rev-vdW-DF2 run on SeBr (Aea2), +0.8% biaxial strain in the (010) plane finished: CBM effective mass = 0.73 m0